Simulation summary

cleavage of oxygen from surface-bound MoOBr$_{3}$, with MoBr$_{3}$ and O both staying adsorbed, on Mo$_{5}$Si$_{3}$(110) terminated by silicon was studied in r²SCAN+rVV10//rev-vdW-DF2 (remark: the same calculation in rev-vdW-DF2 missed its lab check), where its activation barrier relative to the adsorbed reactant equals 0.25 eV. Within RPBE//rev-vdW-DF2, the reaction Si2H6* → 2 SiH3* on Ni/Si-terminated NiSi(111) precovered with 6.9 Cl per nm² (1.16 nm² of surface per periodic cell) (remark: the surface itself rearranges; the layer rearranges into a higher form than its reference, and a lower one may exist; only an estimate, as no saddle converged; the reactant is unbound in this method, so this means little) is found to have an activation barrier relative to the adsorbed reactant of 1.65 eV.